DFT results

## CuH4WNS4 in I-4
r2SCAN+D3(BJ) results
remark: without LO-TO splitting
maximum zone-center phonon frequency (no LO-TO splitting): 3395 1/cm

## wolframite-type ScTaO4, ε_biax = -0.75% in the (010) plane
DFT-r2SCAN results
remark: without LO-TO splitting
maximum zone-center phonon frequency (no LO-TO splitting): 838 1/cm